Compound & Space group & Case & Theory & Remark & Formation energy [eV per atom] \\
\hline
TaMo$_3$Se$_8$ & P$\bar{3}$m1 & - & HSE06 hybrid DFT & doubtful: it includes the strain energy of another functional's geometry & -0.54 \\
Bi$_2$SrS$_4$ & R$\bar{3}$m & R$\bar{3}$m site ordering, fraction of unlike pairs = 20% & rev-vdW-DF2 & - & -0.82 \\
LiAu$_2$Gd & Fm$\bar{3}$m & - & HSE06 hybrid DFT & - & -0.64 \\
MgMn2HgSTe3 & Pm & - & DFT (PBEsol) & not the ground state & -0.24 \\
Al$_2$W$_3$Ti$_2$Ta & C2 & - & DFT (PBEsol) & - & -0.12 \\
GeSi$_5$N$_8$ & I$\bar{4}$ & - & DFT (PBEsol) & - & -1.00 \\
InPS2 & R-3m & - & MACE-MPA-0 (machine-learned potential) & - & 0.09 \\
Bi$_2$CuAuO$_2$S$_2$ & P$\bar{4}$m2 & - & r²SCAN+D3(BJ) & - & -0.70 \\
MnMoTaV & P4$_2$/mmc & - & OFR2 & - & -0.12 \\
Hf2Pd3Ag & P4mm & - & LAK & doubtful: it includes the strain energy of another functional's geometry & -0.53 \\
TiBaTe$_3$ & P3m1 & - & r2SCAN meta-GGA & - & -1.01 \\
WNbSe$_5$ & P2$_1$/m & - & rev-vdW-DF2 & - & -0.57 \\
Sn6Si3C & I-4m2 & - & PET-OMat-S (machine-learned potential) & - & 0.39 \\
CuKH$_3$ & I4/mmm & - & PET-OMat-S (machine-learned potential) & - & -0.03 \\
IrCoTa & Pmm2 & - & MACE-MPA-0 (machine-learned potential) & - & -0.41 \\
TiV3In2Ge2 & P3m1 & - & PET-OMat-S (machine-learned potential) & - & 0.12 \\
InSiGe$_2$C$_3$N & Pm & - & r2SCAN meta-GGA & - & 0.12 \\
CoAlF6 & R-3 & - & DFT (PBEsol) & - & -2.61 \\
YLuGe2O7 & C2 & - & DFT (PBEsol) & - & -2.64 \\
PtTaSe$_4$ & P2/m & - & rev-vdW-DF2 & - & -0.46 \\
Pd6AlSb & Cmmm & - & HSE06 hybrid DFT & doubtful: it includes the strain energy of another functional's geometry & -0.69 \\
Pt$_2$MoSe$_3$Te$_3$ & Cm & - & rev-vdW-DF2 & - & -0.20 \\
AuGaF5 & P4/n & - & r²SCAN+D3(BJ) & - & -1.89 \\
TlLaSeTe & P$\bar{6}$m2 & - & r2SCAN meta-GGA & - & -1.50 \\
C20H28S4 & P-1 & - & rVV10 & doubtful: the cell isn't fully relaxed & -0.12 \\
ZnCo$_2$RuSc$_4$ & R$\bar{3}$m & - & MACE-MPA-0 (machine-learned potential) & - & -0.41 \\
BiMgRbCl$_6$ & P312 & - & DFT (PBEsol) & - & -1.57 \\
CrAs$_2$ & Pnnm & - & DFT (PBEsol) & not the ground state; doubtful & -0.11 \\
BiCoO & R$\bar{3}$m & - & r2SCAN meta-GGA & - & -0.50 \\
Ge2BiSe3 & C2/m & - & rev-vdW-DF2 & - & -0.13 \\
Al$_4$CN$_2$Se & I$\bar{4}$2m & - & HSE06 hybrid DFT & - & -0.83 \\
SnAg$_4$ & R$\bar{3}$m & - & HSE06 hybrid DFT & - & 0.07 \\